DFT results

| Crystal | System | Functional | Remark | Shortest adsorbate–surface C–Cu distance (C of the adsorbate, Cu of the surface) [Å] | Δz of the precursor's Ru from the undisturbed layer's top heavy atom, positive above it [Å] | net Bader charge on the adsorbed molecule [e] |
|---|---|---|---|---|---|---|
| bare Cu(111) | tricarbonyl(trimethylenemethane)ruthenium adsorbed on a full inhibitor layer of pivalic acid (bound by tBuCOOH → C5H9O2* + ½ H2; 3.4 per nm²), less one molecule per cell,, 1.48 nm² cell | r²SCAN+rVV10 | the inhibitors move aside, over an unknown barrier | 2.09 | -2.5 | -0.54 |